Simulation summary

rev-vdW-DF2 predicts that the band of the Si-O stretch of O bonded to Hf and Si (mixed with the Hf-O stretch of O bonded to Hf and Si; one mode per cell) at the reacting site before the step O-HfCl3* + H2S → O-HfCl2(SH)* + HCl (earlier: HfCl4 binds at O-H and loses Cl as HCl) on hydroxylated α-cristobalite SiO2(101) (single silanols, 4.9 OH/nm²) (1.6 nm² cell) has a mean length of the stretching bonds of 1.631 Å.

PBEsol predicts that the band of the Mo-Cl stretch of Cl bonded to Mo (mixed with the skeletal bend at Mo bonded to Cl, two O and Si; one mode per cell) at the reacting site after the step Si-H* + MoO2Cl2 → Si-MoO2Cl* + HCl on Si(100)-(2×1):H with one H bonded to each Si of every dimer (1.2 nm² cell) (remark: the product may have lower forms) has a mean length of the stretching bonds of 2.252 Å.